When a monoclinic Ag2Al(100) slab in C2/c (3.5 Å thick film) is calculated with PBEsol, the computed bandgap is 0.00 eV.
When the (11-20) surface of ScTaN2 in P63/mmc (6.1 Å film) is calculated with PBEsol, the workfunction is 3.00 eV.
When substitutional Ni on the Cr site (site 1 of 3) in trigonal Cr3HfTi2N6 in P3m1 (1 out of 12) is calculated with HSE06, the substitution energy is 1.04 eV.
We ran LDA on a neutral Ni-on-Zr antisite in hexagonal Zr2NiAsP in P63/mmc (simulation box of 30 atoms) and found that its electronic DOS in a window of about ±0.4 eV centered on the Fermi energy is 0.402 states/eV per atom.
When a tetragonal Nb3Ag2(110) slab in I4/mmm (9.5 Å thick film) is calculated with r2SCAN, the avg. NN distance rNN is 2.735 Å, the slab thickness between the outermost nuclei is 7.252 Å and the minimum atomic pair distance r_min is 2.665 Å.
We ran PBEsol on Au substituting for Fe in FeCo2Ga in Fm-3m (1 in 8) and found that its electronic DOS in a window of about ±0.4 eV centered on the Fermi energy is 0.560 states/eV per atom, its spin polarisation in the vicinity of the Fermi level is -20.35 % and its maximum atom-resolved spin moment is 2.778 Bohr magnetons.
We ran PBEsol on substitutional Mg on the Ag site in orthorhombic BaScAgS2Se in Cmcm (1 out of 6) and found that its computed largest gap near EF is 1.099 eV and its computed energy separation between the highest filled and lowest empty states is 0.000 eV.
When Cl substituting for Se (site 5 of 7) in Hf3ZrSe7Te in P3m1 (1 in 21) is calculated with MS0 (remark: doubtful: it includes the strain energy of another functional's geometry), the substitution energy is -0.26 eV.
We ran HSE06 on a monoclinic Ba3Ga4Si2(110) slab in C2/m (8.1 Å thick film) and found that its computed bandgap is 0.00 eV.
When Pt8Ni in I4/mmm is calculated with MEAM (force field), the Hill shear modulus is 67.12 GPa, the isotropic Young's modulus in the Voigt–Reuss–Hill (VRH) scheme is 186.3 GPa, the second-order elastic constant C11 is 378.7 GPa, the second-order elastic constant C12 is 212.2 GPa, the second-order elastic constant C13 is 242.5 GPa and the second-order elastic constant C33 is 342.3 GPa.
When substitutional Ag on the Au site in tetragonal Au2Cu in I4/mmm (1 out of 18) is calculated with r2SCAN, the electronic DOS in a window of about ±0.4 eV centered on the Fermi energy is 0.266 states/eV per atom.
We ran r2SCAN on orthorhombic V12AuSi3 in Pmmm and found that its a-axis lattice constant is 4.722 Å, its b is 4.732 Å and its unit cell dimension c is 9.412 Å.
When substitutional Cu on the Fe site in orthorhombic SrFe2In3 in Cmcm (1 out of 8) is calculated with r2SCAN+rVV10 (remark: not the ground state), the substitution energy is -0.59 eV.
When tetragonal Fe2NiW in P4/mmm is calculated with WC, the net magnetic moment μ is 0.39 μB per atom.
We ran PBEsol on a neutral vacant Ir site (next to 2 Co and 10 Ir) in tetragonal Ir8Co in I4/mmm (simulation box of 27 atoms) and found that its electronic DOS in a window of about ±0.4 eV centered on the Fermi energy is 1.113 states/eV per atom, its spin polarisation in the vicinity of the Fermi level is -1.48 %, its total spin moment per cell is 1.777 Bohr magnetons and its maximum atom-resolved spin moment is 0.924 Bohr magnetons.
When Cd2BiSbO6 in R3 is calculated with revTPSS, the electron band mass is 0.76 mₑ.
When a tetragonal V5Cr4Zn(101) slab in P4/mmm (5.7 Å thick film) is calculated with HSE06, the workfunction is 3.79 eV.
When substitutional Au on the Ti site in 1T-titanium(IV) selenide (1 out of 9) is calculated with r2SCAN+D3(BJ)-ATM, the substitution energy is 4.88 eV.
When orthorhombic YbPtGe in Pnma is calculated with PBEsol, the electronic DOS in a window of about ±0.4 eV centered on the Fermi energy is 3.745 states/eV per atom.
When a neutral Au-on-Ga antisite in Y4AuGaO in P21/m (28-atom cell, from the pure elements) is calculated with r2SCAN, the formation enthalpy is -0.30 eV.
We ran vdW-DF2 on an orthorhombic KPdH(100) slab in Cmcm (8.2 Å thick film) and found that its E_vac − E_VBM is 3.64 eV.
When a tetragonal Hf2TaGe2(100) slab in P4/mbm (10.3 Å thick film) is calculated with GAM, the computed bandgap is 0.00 eV.
We ran HSE06 on monoclinic Mg2CdTe3 in Cc and found that its minimum atomic pair distance r_min is 2.796 Å.
When the (100) surface of RhCo5Ni2 in Pmmn (4.0 Å film) is calculated with PBEsol, the avg. NN distance rNN is 2.382 Å, the slab thickness between the outermost nuclei is 2.249 Å and the minimum atomic pair distance r_min is 2.353 Å.